Computed values

revPBE run on WMoN (Imma, no. 74) (remark: doubtful: it includes the strain energy of another functional's geometry) finished: heat of formation = -0.08 eV/atom
DFT-PBEsol run on Ta2NbC3 (C2/m) finished: heat of formation = -0.67 eV/atom
DFT (LDA) run on InCu3O2 (P2) (remark: doubtful: it includes the strain energy of another functional's geometry) finished: heat of formation = -0.49 eV/atom
LAK run on SnSb2Te4 (R-3m), sheet, 1 layer (remark: doubtful: it includes the strain energy of another functional's geometry) finished: heat of formation = -0.05 eV/atom
PET-OMat-S (machine-learned potential) run on Ag2CuAl (Cm, no. 8) finished: heat of formation = -0.06 eV/atom
DFT-PBEsol run on HfTiVN3 (P3m1) finished: heat of formation = -1.66 eV/atom
DFT-PBEsol run on In4Ga2PAs5 (Cm, no. 8) finished: heat of formation = -0.22 eV/atom
DFT-PBE run on RuNiGe2 (P2_1, no. 4) (remark: doubtful: it includes the strain energy of another functional's geometry) finished: heat of formation = -0.26 eV/atom
DFT-PBE run on AlIn5PNAs3Sb (P1) finished: heat of formation = -0.13 eV/atom
MACE-MPA-0 (machine-learned potential) run on Li2IrReO6 (R-3, no. 148) finished: heat of formation = -1.63 eV/atom
PBE+D3(BJ) run on Sb2SSeTe (R3m), sheet, 1 layer finished: heat of formation = -0.16 eV/atom
revTPSS run on Zr2Se3S (Cm, no. 8) (remark: doubtful: it includes the strain energy of another functional's geometry) finished: heat of formation = -1.44 eV/atom
DFT-PBEsol run on Au4As5P (Cm) finished: heat of formation = 0.05 eV/atom
DFT (LDA) run on Sc8CuAg3Al4 (Pm-3m, no. 221) finished: heat of formation = -0.37 eV/atom
DFT (LDA) run on BaSrZr2O6 (Fm-3m) (remark: doubtful: it includes the strain energy of another functional's geometry) finished: heat of formation = -3.67 eV/atom
MS2 run on LaTaO4 (P2/c, no. 13) (remark: doubtful: it includes the strain energy of another functional's geometry) finished: heat of formation = -3.39 eV/atom